First-principles data

harmonic transition-state theory on RPBE//rev-vdW-DF2 run on reaction Al(N(CH3)2)(dmap)* → Al(dmap)* + N(CH3)2* on Al/Cu-terminated θ-CuAl2(101), dmap: 1-dimethylamino-2-propoxide finished: log10 of the forward rate constant in s⁻¹ (200 °C) = 8.6, log10 of the forward rate constant in s⁻¹ (300 °C) = 9.6, log10 of the forward rate constant in s⁻¹ (400 °C) = 10.3, log10 of the backward rate constant in s⁻¹ (300 °C, per site at unit coverages) = 8.3